First-principles data

Within r²SCAN, Nb2SeS (space group Pmm2) (4 + 4 superlattice) is found to have a density of 7.371 g/cm³, a mean distance to the nearest neighbour of 2.569 Å, a lattice constant a of 3.363 Å, a lattice constant b of 3.393 Å, a lattice constant c of 23.45 Å and a mean distance from S to its 6 nearest neighbours of 2.547 Å.